First-principles data

1. NaGe (space group C2/c): r2SCAN meta-GGA theoretical density 3.23 g/cm3, ΔE vs. competing phases -82 meV/atom, energy of cohesion 2.69 eV per atom; vs experiment: NaGe (monoclinic, P21/c): density = 3.09 g/cm³
2. Ta3NbC4 (space group R-3m): r2SCAN meta-GGA theoretical density 12.73 g/cm3, energy of cohesion 8.27 eV per atom, DOS(E_F) 0.32 per eV per atom
3. Na2Ti3O7 (space group P21/m): r2SCAN meta-GGA theoretical density 3.46 g/cm3, ΔE vs. competing phases 8 meV/atom, energy of cohesion 6.03 eV per atom; vs experiment: density = 3.425 g/cm³ (298 K)
4. OF2 (space group Pnma): rev-vdW-DF2 theoretical density 1.97 g/cm3, ΔE vs. competing phases 115 meV/atom
5. NaInNb2Te4 (space group P-3m1): r2SCAN+rVV10 theoretical density 6.69 g/cm3, energy of cohesion 4.00 eV per atom, DOS(E_F) 0.125 per eV per atom
6. YBiMoO6 (space group Pca21): r2SCAN meta-GGA theoretical density 6.57 g/cm3, energy of cohesion 5.69 eV per atom
7. Li2CdSb (space group Fm-3m): r2SCAN meta-GGA theoretical density 5.32 g/cm3, energy of cohesion 2.13 eV per atom, DOS(E_F) 0.24 per eV per atom
8. monoclinic AlNbO4: r2SCAN+rVV10 theoretical density 4.35 g/cm3, ΔE vs. competing phases 6 meV/atom, energy of cohesion 6.78 eV per atom